Computed values

Task: estimate the DFT (r2SCAN) result for interstitial Co in zinc-blende GaAs in F-43m (charge +1, 2 unpaired electrons).
Answer: interatomic separation r(Co-Ga) for the 4 Ga atoms closest to Co 2.55 Å, radial force constant kr between Co and each of its 4 nearest Ga neighbours 2.2 eV/Å², interatomic separation r(Co-As) for the 6 As atoms closest to Co 2.84 Å and radial force constant kr between Co and each of its 6 nearest As neighbours 0.7 eV/Å²